{"formula": "Ti₃Mo", "sg": "P4/nmm, No. 129", "xc": "HSE12+SOC", "theoretical band gap Eg [eV]": 0.00}
{"formula": "K₂Na₂TiTe₄", "sg": "C222, No. 21", "case": "biaxial ε∥ = -1%, (100) plane", "xc": "DFT-LDA", "theoretical band gap Eg [eV]": 1.18}
{"formula": "ordered GeS₁.₅Te₀.₅", "sg": "Pm, No. 6", "case": "in the unit cell of Hf₂S₃Te", "xc": "HSE06+D3(BJ)", "theoretical band gap Eg [eV]": 0.00}
{"formula": "ordered Hf₀.₂Zr₀.₈Se₂", "sg": "P3̄m1, No. 164", "xc": "TM", "theoretical band gap Eg [eV]": 0.42}
{"formula": "ordered In₀.₂Al₀.₈P", "sg": "R3m, No. 160", "case": "biaxial ε∥ = +1%, (0001) plane", "xc": "M05-2X", "theoretical band gap Eg [eV]": 3.92}
{"formula": "KNaBa2Br6", "sg": "R3", "case": "+1.5% biaxial strain in the (0001) plane, other dimensions held", "xc": "HISS", "theoretical band gap Eg [eV]": 6.11}
{"formula": "ZrTiN2", "sg": "Pmma", "xc": "HISS", "theoretical band gap Eg [eV]": 0.00}
{"formula": "Ti₆AlSiC₄", "sg": "P6̄m2, No. 187", "xc": "r²SCAN+rVV10+SOC", "theoretical band gap Eg [eV]": 0.00}
{"formula": "Sn₅HgSe₆", "sg": "C2/m, No. 12", "xc": "HSE06 hybrid DFT", "theoretical band gap Eg [eV]": 0.00}
{"formula": "WIr₂Ni", "sg": "P4/mmm, No. 123", "xc": "DFT-LDA", "theoretical band gap Eg [eV]": 0.00}
{"formula": "Sc₂AlN₃", "sg": "I4/mmm, No. 139", "case": "+1.5% [001] uniaxial strain", "xc": "HSE06 hybrid DFT", "theoretical band gap Eg [eV]": 1.37}
{"formula": "TiRe₂Mo", "sg": "Fm3̄m, No. 225", "xc": "HSE06 hybrid DFT", "theoretical band gap Eg [eV]": 0.00}
{"formula": "Co3Si", "sg": "Pm-3m", "case": "+1.5% biaxial strain in the (111) plane", "measured": "unstrained Co3Si (phase not stated): band gap 0 eV (metallic, no gap)", "xc": "HSE06 hybrid DFT", "theoretical band gap Eg [eV]": 0.00}
{"formula": "Ag₃In₂GaO₆", "sg": "C2/m, No. 12", "xc": "HSE06 hybrid DFT", "theoretical band gap Eg [eV]": 1.72}
{"formula": "Cu6SnWSe4S4", "sg": "Imm2", "case": "+1.6% biaxial strain in the (010) plane", "xc": "HSE06 hybrid DFT", "theoretical band gap Eg [eV]": 1.34}
{"formula": "TaNbMo", "sg": "Imma", "case": "on the lattice of ZrNbMo", "xc": "OFR2", "theoretical band gap Eg [eV]": 0.00}
{"formula": "ordered In₀.₂₅Al₀.₇₅P", "sg": "P4̄3m, No. 215", "case": "in the unit cell of InAl₃As₄", "xc": "r2SCAN meta-GGA", "theoretical band gap Eg [eV]": 2.11}
{"formula": "ordered BeHg₀.₅Zn₀.₅Se₂", "sg": "Cm, No. 8", "case": "under +5.4% shear between [100] and [010]", "xc": "HSE06 hybrid DFT", "theoretical band gap Eg [eV]": 2.05}
{"formula": "Ti₂Si", "sg": "P4/nmm, No. 129", "xc": "MS1", "theoretical band gap Eg [eV]": 0.00}
{"formula": "ordered Ga₀.₄Al₀.₆P", "sg": "C2, No. 5", "xc": "DFT (PBEsol)", "theoretical band gap Eg [eV]": 1.46}
{"formula": "TiTaWAg", "sg": "P4mm, No. 99", "xc": "DFT (PBEsol)", "theoretical band gap Eg [eV]": 0.00}
{"formula": "Ti₃Pt₃GeSi₂", "sg": "Imm2, No. 44", "xc": "HSE06 hybrid DFT", "theoretical band gap Eg [eV]": 1.69}
{"formula": "Sn₃Ge₈Pb", "sg": "P3m1, No. 156", "xc": "DFT (PBEsol)", "theoretical band gap Eg [eV]": 0.00}
{"formula": "TeAsBr", "sg": "P3m1, No. 156", "case": "in the unit cell of TeAsCl", "xc": "DD-r²SCANH", "theoretical band gap Eg [eV]": 1.31}
{"formula": "GaSn₂", "sg": "C2/m, No. 12", "xc": "r2SCAN meta-GGA", "theoretical band gap Eg [eV]": 0.00}
{"formula": "HfSi₅C₆", "sg": "R3, No. 146", "case": "biaxial ε∥ = +1.5%, (0001) plane", "xc": "GW (G0W0@PBE)", "theoretical band gap Eg [eV]": 2.07}
{"formula": "LiCd2GaSe4", "sg": "I-4", "xc": "DD-r²SCANH", "theoretical band gap Eg [eV]": 2.69}
{"formula": "NbPt₂", "sg": "Immm, No. 71", "case": "biaxial ε∥ = -0.8%, (001) plane", "xc": "rVV10", "theoretical band gap Eg [eV]": 0.00}
{"formula": "RbNbSe3", "sg": "Cmc21", "case": "+1% biaxial strain in the (001) plane", "xc": "r²SCANh", "theoretical band gap Eg [eV]": 0.58}
{"formula": "CaY₂SnN", "sg": "P4/mmm, No. 123", "xc": "r2SCAN meta-GGA", "theoretical band gap Eg [eV]": 0.00}
{"formula": "YNbO₄", "sg": "Cmmm, No. 65", "measured": "YNbO4 (C2/c): band gap 4.1 eV", "xc": "SCAN", "theoretical band gap Eg [eV]": 2.86}
{"formula": "TiSnSSe3", "sg": "Cm", "xc": "B1WC", "remark": "doubtful", "theoretical band gap Eg [eV]": 0.89}